Q: What does r²SCAN give for TiRuO₄ [Cmmm]?
A: The elongation of the equilibrium shape is 1.39, the flatness of the equilibrium shape is 1.268, the share of the equilibrium shape on its main form of face is 34 %, the mean surface energy of the equilibrium shape is 1.21 J/m² and the formation energy of a 5 nm particle is -2.088 eV per atom.

Q: What does r²SCAN+rVV10 give for Ni2AuSn4 [R-3m]?
A: The elongation of the equilibrium shape is 1.14, the flatness of the equilibrium shape is 1, the share of the equilibrium shape on its main form of face is 31 %, the mean surface energy of the equilibrium shape is 1.131 J/m², the formation energy of a 5 nm particle is -0.038 eV per atom and the sphericity of the equilibrium shape is 0.95.

Task: estimate the r²SCAN result for Y₄CO₃ [P2/c].
Answer: elongation of the equilibrium shape 1.12, flatness of the equilibrium shape 1, mean surface energy of the equilibrium shape 1.21 J/m², formation energy of a 5 nm particle -2.421 eV per atom and sphericity of the equilibrium shape 0.92

Task: estimate the r²SCAN result for Hf₂Te [C2/m].
Answer: elongation of the equilibrium shape 1.55, flatness of the equilibrium shape 1.37, share of the equilibrium shape on its main form of face 41.7 %, mean surface energy of the equilibrium shape 0.91 J/m², formation energy of a 5 nm particle -0.373 eV per atom and sphericity of the equilibrium shape 0.84

Q: What does r²SCAN give for Er₂CuGa₃ [P3m1]?
A: The elongation of the equilibrium shape is 1, the flatness of the equilibrium shape is 1.186, the share of the equilibrium shape on its main form of face is 32 %, the mean surface energy of the equilibrium shape is 1.40 J/m², the formation energy of a 5 nm particle is -0.468 eV per atom and the sphericity of the equilibrium shape is 0.95.

Q: What does r²SCAN give for B2 ScRu [Pm3̄m] (remark: with most of the surface rearranged)?
A: The elongation of the equilibrium shape is 1, the flatness of the equilibrium shape is 1, the mean surface energy of the equilibrium shape is 1.997 J/m², the formation energy of a 5 nm particle is -0.307 eV per atom and the sphericity of the equilibrium shape is 0.97.

Task: estimate the r²SCAN result for InGa2AlO6 [C2/c].
Answer: elongation of the equilibrium shape 1.047, flatness of the equilibrium shape 1.12, share of the equilibrium shape on its main form of face 28 %, mean surface energy of the equilibrium shape 1.18 J/m², formation energy of a 5 nm particle -2.189 eV per atom and sphericity of the equilibrium shape 0.92

Q: What does r²SCAN give for Ni₁₅O₁₆ [R3̄m]?
A: The elongation of the equilibrium shape is 1, the flatness of the equilibrium shape is 1, the mean surface energy of the equilibrium shape is 1.02 J/m² and the formation energy of a 5 nm particle is -1.046 eV per atom.

Task: estimate the r²SCAN result for LaAsS [Pnma].
Answer: elongation of the equilibrium shape 1.05, flatness of the equilibrium shape 1.292, share of the equilibrium shape on its main form of face 47 %, mean surface energy of the equilibrium shape 0.67 J/m², formation energy of a 5 nm particle -1.766 eV per atom and sphericity of the equilibrium shape 0.90

Task: estimate the r²SCAN result for Ba₃Zr₂O₆ [I4/mmm].
Answer: elongation of the equilibrium shape 1, flatness of the equilibrium shape 1.57, share of the equilibrium shape on its main form of face 37 %, mean surface energy of the equilibrium shape 0.741 J/m², formation energy of a 5 nm particle -3.056 eV per atom and sphericity of the equilibrium shape 0.88

Task: estimate the r²SCAN result for Hf₃Zr₂Ni₂ [C2/m].
Answer: elongation of the equilibrium shape 1.04, flatness of the equilibrium shape 1.02, share of the equilibrium shape on its main form of face 28 %, mean surface energy of the equilibrium shape 1.904 J/m² and formation energy of a 5 nm particle 0.025 eV per atom

Task: estimate the r²SCAN result for Fe₃Co₄Ge₂ [P3̄m1].
Answer: elongation of the equilibrium shape 1.001, flatness of the equilibrium shape 1, mean surface energy of the equilibrium shape 2.02 J/m², formation energy of a 5 nm particle 0.029 eV per atom and sphericity of the equilibrium shape 0.93

Q: What does r²SCAN+rVV10 give for ScGe₃ [Cmcm]?
A: The elongation of the equilibrium shape is 1.05, the flatness of the equilibrium shape is 1.05, the share of the equilibrium shape on its main form of face is 29 %, the mean surface energy of the equilibrium shape is 1.197 J/m², the formation energy of a 5 nm particle is -0.248 eV per atom and the sphericity of the equilibrium shape is 0.96.

Task: estimate the r²SCAN result for Hf₃Fe₂Si₃ [Cmcm].
Answer: elongation of the equilibrium shape 1.03, flatness of the equilibrium shape 1.191, share of the equilibrium shape on its main form of face 26 %, mean surface energy of the equilibrium shape 2.14 J/m², formation energy of a 5 nm particle -0.440 eV per atom and sphericity of the equilibrium shape 0.94

Task: estimate the r²SCAN result for La₂Mn₃CuGe₄ [P4̄m2].
Answer: elongation of the equilibrium shape 1, flatness of the equilibrium shape 1.41, mean surface energy of the equilibrium shape 1.03 J/m² and formation energy of a 5 nm particle -0.455 eV per atom

Q: What does r²SCAN give for NaPtGe [Pnma]?
A: The elongation of the equilibrium shape is 1.17, the flatness of the equilibrium shape is 1.15, the share of the equilibrium shape on its main form of face is 55.6 %, the mean surface energy of the equilibrium shape is 0.61 J/m², the formation energy of a 5 nm particle is -0.430 eV per atom and the sphericity of the equilibrium shape is 0.89.

Task: estimate the r²SCAN result for Ni3CuGa [Pnma].
Answer: elongation of the equilibrium shape 1.01, flatness of the equilibrium shape 1.01, mean surface energy of the equilibrium shape 1.894 J/m², formation energy of a 5 nm particle -0.021 eV per atom and sphericity of the equilibrium shape 0.92

Q: What does r²SCAN give for Sr₄Ir₃O₁₀ [P2₁/c]?
A: The elongation of the equilibrium shape is 1.07, the flatness of the equilibrium shape is 1.05, the share of the equilibrium shape on its main form of face is 22 %, the mean surface energy of the equilibrium shape is 0.94 J/m², the formation energy of a 5 nm particle is -1.869 eV per atom and the sphericity of the equilibrium shape is 0.94.

Q: What does r²SCAN give for Pt₃ZnB [R3̄m]?
A: The elongation of the equilibrium shape is 1, the flatness of the equilibrium shape is 1.11, the share of the equilibrium shape on its main form of face is 28 %, the mean surface energy of the equilibrium shape is 1.47 J/m², the formation energy of a 5 nm particle is -0.261 eV per atom and the sphericity of the equilibrium shape is 0.95.

Q: What does r²SCAN give for TiCoPt₂ [P4/mmm]?
A: The elongation of the equilibrium shape is 1, the flatness of the equilibrium shape is 1.02, the mean surface energy of the equilibrium shape is 2.28 J/m², the formation energy of a 5 nm particle is -0.505 eV per atom and the sphericity of the equilibrium shape is 0.93.

Task: estimate the r²SCAN+rVV10 result for verneite (Na₂Ca₃Al₂F₁₄).
Answer: elongation of the equilibrium shape 1, flatness of the equilibrium shape 1, share of the equilibrium shape on its main form of face 46 %, mean surface energy of the equilibrium shape 0.79 J/m², formation energy of a 5 nm particle -3.847 eV per atom and sphericity of the equilibrium shape 0.971

Q: What does r²SCAN give for Gd₃GaO [Pm3̄m]?
A: The elongation of the equilibrium shape is 1, the flatness of the equilibrium shape is 1, the share of the equilibrium shape on its main form of face is 35 %, the mean surface energy of the equilibrium shape is 1.057 J/m², the formation energy of a 5 nm particle is -1.303 eV per atom and the sphericity of the equilibrium shape is 0.96.

Task: estimate the r²SCAN+rVV10 result for ordered In₀.₈₇₅Ga₀.₁₂₅P [F4̄3m].
Answer: elongation of the equilibrium shape 1, flatness of the equilibrium shape 1, mean surface energy of the equilibrium shape 0.86 J/m², formation energy of a 5 nm particle -0.182 eV per atom and sphericity of the equilibrium shape 0.924

Q: What does r²SCAN give for orthorhombic perovskite SrZrO₃ [Pnma]?
A: The elongation of the equilibrium shape is 1.02, the flatness of the equilibrium shape is 1, the share of the equilibrium shape on its main form of face is 39.8 %, the mean surface energy of the equilibrium shape is 1.30 J/m², the formation energy of a 5 nm particle is -3.448 eV per atom and the sphericity of the equilibrium shape is 0.94.